Calculated properties

| Crystal | System | Functional | Remark | Result |
|---|---|---|---|---|
| gaseous MoFCl4 | name: tetrachlorofluoromolybdenum | G0W0@ωB97X-D3(BJ)//ωB97X-D3(BJ) | not checked against measurements | binding energy of the occupied level numbered 13 from the HOMO, degenerate sets counted once 14.7 eV; binding energy of the occupied level numbered 14 from the HOMO, degenerate sets counted once 16.8 eV; binding energy of the occupied level numbered 15 from the HOMO, degenerate sets counted once 17.5 eV; binding energy of the occupied level numbered 16 from the HOMO, degenerate sets counted once 24.9 eV; binding energy of the occupied level numbered 17 from the HOMO, degenerate sets counted once 25.9 eV; binding energy of the occupied level numbered 18 from the HOMO, degenerate sets counted once 37.0 eV |
| gaseous NsBu2 | name: di-sec-butylaminyl radical | G0W0@ωB97X-D3(BJ)//ωB97X-D3(BJ) | not checked against measurements | binding energy of the occupied level numbered 13 from the HOMO, degenerate sets counted once 14.1 eV; binding energy of the occupied level numbered 14 from the HOMO, degenerate sets counted once 14.6 eV; binding energy of the occupied level numbered 15 from the HOMO, degenerate sets counted once 14.9 eV; binding energy of the occupied level numbered 16 from the HOMO, degenerate sets counted once 15.5 eV; binding energy of the occupied level numbered 17 from the HOMO, degenerate sets counted once 16.6 eV; binding energy of the occupied level numbered 18 from the HOMO, degenerate sets counted once 18.3 eV |
| gaseous RuCl2(OH) | name: dichloro(hydroxo)ruthenium | G0W0@ωB97X-D3(BJ)//ωB97X-D3(BJ) | not checked against measurements; a ground state's spin is unsure | binding energy of the occupied level numbered 13 from the HOMO, degenerate sets counted once 13.5 eV; binding energy of the occupied level numbered 14 from the HOMO, degenerate sets counted once 14.1 eV; binding energy of the occupied level numbered 15 from the HOMO, degenerate sets counted once 14.3 eV; binding energy of the occupied level numbered 16 from the HOMO, degenerate sets counted once 14.6 eV; binding energy of the occupied level numbered 17 from the HOMO, degenerate sets counted once 15.2 eV; binding energy of the occupied level numbered 18 from the HOMO, degenerate sets counted once 17.6 eV |
| gaseous ZrF2(OH) | name: difluoro(hydroxo)zirconium | G0W0@ωB97X-D3(BJ)//ωB97X-D3(BJ) | not checked against measurements | binding energy of the occupied level numbered 13 from the HOMO, degenerate sets counted once 39.3 eV |
| gaseous SiF3(OPh) | name: trifluoro(phenoxy)silane | G0W0@ωB97X-D3(BJ)//ωB97X-D3(BJ) | - | binding energy of the occupied level numbered 13 from the HOMO, degenerate sets counted once 16.7 eV; binding energy of the occupied level numbered 14 from the HOMO, degenerate sets counted once 16.8 eV; binding energy of the occupied level numbered 15 from the HOMO, degenerate sets counted once 17.0 eV; binding energy of the occupied level numbered 16 from the HOMO, degenerate sets counted once 17.4 eV; binding energy of the occupied level numbered 17 from the HOMO, degenerate sets counted once 18.5 eV; binding energy of the occupied level numbered 18 from the HOMO, degenerate sets counted once 18.7 eV |
| gaseous SnMeI2 | name: diiodo(methyl)tin | G0W0@ωB97X-D3(BJ)//ωB97X-D3(BJ) | not checked against measurements | binding energy of the occupied level numbered 13 from the HOMO, degenerate sets counted once 15.5 eV; binding energy of the occupied level numbered 14 from the HOMO, degenerate sets counted once 20.8 eV; binding energy of the occupied level numbered 15 from the HOMO, degenerate sets counted once 21.4 eV; binding energy of the occupied level numbered 16 from the HOMO, degenerate sets counted once 22.6 eV |
| gaseous Ru(CO)2(CNMe) | name: dicarbonyl(methyl isocyanide)ruthenium | G0W0@ωB97X-D3(BJ)//ωB97X-D3(BJ) | not checked against measurements | binding energy of the occupied level numbered 13 from the HOMO, degenerate sets counted once 18.2 eV; binding energy of the occupied level numbered 14 from the HOMO, degenerate sets counted once 19.1 eV; binding energy of the occupied level numbered 15 from the HOMO, degenerate sets counted once 25.5 eV; binding energy of the occupied level numbered 16 from the HOMO, degenerate sets counted once 30.4 eV; binding energy of the occupied level numbered 17 from the HOMO, degenerate sets counted once 33.1 eV; binding energy of the occupied level numbered 18 from the HOMO, degenerate sets counted once 33.9 eV |
| gaseous GeMe3(acac) | name: (acetylacetonato)trimethylgermane | G0W0@ωB97X-D3(BJ)//ωB97X-D3(BJ) | - | binding energy of the occupied level numbered 13 from the HOMO, degenerate sets counted once 14.3 eV; binding energy of the occupied level numbered 14 from the HOMO, degenerate sets counted once 14.6 eV; binding energy of the occupied level numbered 15 from the HOMO, degenerate sets counted once 15.0 eV; binding energy of the occupied level numbered 16 from the HOMO, degenerate sets counted once 15.4 eV; binding energy of the occupied level numbered 17 from the HOMO, degenerate sets counted once 16.1 eV; binding energy of the occupied level numbered 18 from the HOMO, degenerate sets counted once 18.2 eV |
| gaseous Rh(C5Me5)(CO) | name: carbonyl(pentamethylcyclopentadienyl)rhodium | G0W0@ωB97X-D3(BJ)//ωB97X-D3(BJ) | not checked against measurements; a ground state's spin is unsure | binding energy of the occupied level numbered 13 from the HOMO, degenerate sets counted once 14.6 eV; binding energy of the occupied level numbered 14 from the HOMO, degenerate sets counted once 14.6 eV; binding energy of the occupied level numbered 15 from the HOMO, degenerate sets counted once 14.6 eV; binding energy of the occupied level numbered 16 from the HOMO, degenerate sets counted once 15.3 eV; binding energy of the occupied level numbered 17 from the HOMO, degenerate sets counted once 15.6 eV; binding energy of the occupied level numbered 18 from the HOMO, degenerate sets counted once 17.0 eV |
| gaseous SiMe2(tBu) | name: (tert-butyl)dimethylsilicon | G0W0@ωB97X-D3(BJ)//ωB97X-D3(BJ) | not checked against measurements | binding energy of the occupied level numbered 13 from the HOMO, degenerate sets counted once 18.3 eV; binding energy of the occupied level numbered 14 from the HOMO, degenerate sets counted once 22.1 eV; binding energy of the occupied level numbered 15 from the HOMO, degenerate sets counted once 22.6 eV; binding energy of the occupied level numbered 16 from the HOMO, degenerate sets counted once 25.2 eV |
| gaseous NiBr | name: nickel monobromide | G0W0@ωB97X-D3(BJ)//ωB97X-D3(BJ) | not checked against measurements | binding energy of the occupied level numbered 13 from the HOMO, degenerate sets counted once 22.6 eV |
| gaseous MnBr(CO)5 | name: bromopentacarbonylmanganese | G0W0@ωB97X-D3(BJ)//ωB97X-D3(BJ) | not checked against measurements | binding energy of the occupied level numbered 13 from the HOMO, degenerate sets counted once 22.6 eV; binding energy of the occupied level numbered 14 from the HOMO, degenerate sets counted once 35.7 eV |
| gaseous Sn(dmamp) | name: (1-dimethylamino-2-methyl-2-propoxo)tin | G0W0@ωB97X-D3(BJ)//ωB97X-D3(BJ) | not checked against measurements | binding energy of the occupied level numbered 13 from the HOMO, degenerate sets counted once 13.4 eV; binding energy of the occupied level numbered 14 from the HOMO, degenerate sets counted once 13.8 eV; binding energy of the occupied level numbered 15 from the HOMO, degenerate sets counted once 14.3 eV; binding energy of the occupied level numbered 16 from the HOMO, degenerate sets counted once 14.7 eV; binding energy of the occupied level numbered 17 from the HOMO, degenerate sets counted once 15.2 eV; binding energy of the occupied level numbered 18 from the HOMO, degenerate sets counted once 16.7 eV |
| gaseous Mo(O)Et | name: ethyloxomolybdenum | G0W0@ωB97X-D3(BJ)//ωB97X-D3(BJ) | not checked against measurements | binding energy of the occupied level numbered 13 from the HOMO, degenerate sets counted once 15.7 eV; binding energy of the occupied level numbered 14 from the HOMO, degenerate sets counted once 16.2 eV; binding energy of the occupied level numbered 15 from the HOMO, degenerate sets counted once 20.6 eV; binding energy of the occupied level numbered 16 from the HOMO, degenerate sets counted once 24.8 eV; binding energy of the occupied level numbered 17 from the HOMO, degenerate sets counted once 27.0 eV |
| gaseous Ir(Me-amd)(CO) | name: carbonyl(N,N'-dimethylacetamidinato)iridium | G0W0@ωB97X-D3(BJ)//ωB97X-D3(BJ) | not checked against measurements | binding energy of the occupied level numbered 13 from the HOMO, degenerate sets counted once 15.3 eV; binding energy of the occupied level numbered 14 from the HOMO, degenerate sets counted once 15.8 eV; binding energy of the occupied level numbered 15 from the HOMO, degenerate sets counted once 16.7 eV; binding energy of the occupied level numbered 16 from the HOMO, degenerate sets counted once 17.7 eV; binding energy of the occupied level numbered 17 from the HOMO, degenerate sets counted once 18.2 eV; binding energy of the occupied level numbered 18 from the HOMO, degenerate sets counted once 21.5 eV |
| gaseous Ta(NtBu)(NMe2) | name: (tert-butylimido)(dimethylamido)tantalum | G0W0@ωB97X-D3(BJ)//ωB97X-D3(BJ) | not checked against measurements | binding energy of the occupied level numbered 13 from the HOMO, degenerate sets counted once 15.6 eV; binding energy of the occupied level numbered 14 from the HOMO, degenerate sets counted once 15.9 eV; binding energy of the occupied level numbered 15 from the HOMO, degenerate sets counted once 16.2 eV; binding energy of the occupied level numbered 16 from the HOMO, degenerate sets counted once 17.4 eV; binding energy of the occupied level numbered 17 from the HOMO, degenerate sets counted once 20.4 eV; binding energy of the occupied level numbered 18 from the HOMO, degenerate sets counted once 22.1 eV |
| gaseous V(NMe2) | name: (dimethylamido)vanadium | G0W0@ωB97X-D3(BJ)//ωB97X-D3(BJ) | not checked against measurements | binding energy of the occupied level numbered 13 from the HOMO, degenerate sets counted once 26.8 eV |
| gaseous RhCp(PF3) | name: (cyclopentadienyl)(trifluorophosphine)rhodium | G0W0@ωB97X-D3(BJ)//ωB97X-D3(BJ) | not checked against measurements; a ground state's spin is unsure | binding energy of the occupied level numbered 13 from the HOMO, degenerate sets counted once 16.8 eV; binding energy of the occupied level numbered 14 from the HOMO, degenerate sets counted once 17.9 eV; binding energy of the occupied level numbered 15 from the HOMO, degenerate sets counted once 18.0 eV; binding energy of the occupied level numbered 16 from the HOMO, degenerate sets counted once 18.4 eV; binding energy of the occupied level numbered 17 from the HOMO, degenerate sets counted once 18.7 eV; binding energy of the occupied level numbered 18 from the HOMO, degenerate sets counted once 21.9 eV |
| gaseous LaEt2(NH2) | name: amidodiethyllanthanum | G0W0@ωB97X-D3(BJ)//ωB97X-D3(BJ) | not checked against measurements | binding energy of the occupied level numbered 13 from the HOMO, degenerate sets counted once 23.9 eV; binding energy of the occupied level numbered 14 from the HOMO, degenerate sets counted once 24.9 eV; binding energy of the occupied level numbered 15 from the HOMO, degenerate sets counted once 25.6 eV |
| gaseous As(OH)2 | name: dihydroxoarsenic | G0W0@ωB97X-D3(BJ)//ωB97X-D3(BJ) | not checked against measurements | binding energy of the occupied level numbered 13 from the HOMO, degenerate sets counted once 30.9 eV; binding energy of the occupied level numbered 14 from the HOMO, degenerate sets counted once 31.8 eV |
| gaseous GeH3(OiPr) | name: isopropoxygermane | G0W0@ωB97X-D3(BJ)//ωB97X-D3(BJ) | not checked against measurements | binding energy of the occupied level numbered 13 from the HOMO, degenerate sets counted once 22.6 eV; binding energy of the occupied level numbered 14 from the HOMO, degenerate sets counted once 24.5 eV; binding energy of the occupied level numbered 15 from the HOMO, degenerate sets counted once 30.4 eV |
| gaseous HfCl(OMe)2 | name: chlorodimethoxohafnium | G0W0@ωB97X-D3(BJ)//ωB97X-D3(BJ) | not checked against measurements | binding energy of the occupied level numbered 13 from the HOMO, degenerate sets counted once 30.5 eV |
| gaseous WF5(OEt) | name: ethoxopentafluorotungsten | G0W0@ωB97X-D3(BJ)//ωB97X-D3(BJ) | not checked against measurements | binding energy of the occupied level numbered 13 from the HOMO, degenerate sets counted once 17.6 eV; binding energy of the occupied level numbered 14 from the HOMO, degenerate sets counted once 18.0 eV; binding energy of the occupied level numbered 15 from the HOMO, degenerate sets counted once 18.4 eV; binding energy of the occupied level numbered 16 from the HOMO, degenerate sets counted once 18.6 eV; binding energy of the occupied level numbered 17 from the HOMO, degenerate sets counted once 21.9 eV; binding energy of the occupied level numbered 18 from the HOMO, degenerate sets counted once 25.3 eV |
| gaseous SeO(OH) | name: hydroxooxoselenium | G0W0@ωB97X-D3(BJ)//ωB97X-D3(BJ) | not checked against measurements | binding energy of the occupied level numbered 13 from the HOMO, degenerate sets counted once 22.2 eV; binding energy of the occupied level numbered 14 from the HOMO, degenerate sets counted once 30.1 eV; binding energy of the occupied level numbered 15 from the HOMO, degenerate sets counted once 30.8 eV; binding energy of the occupied level numbered 16 from the HOMO, degenerate sets counted once 32.6 eV |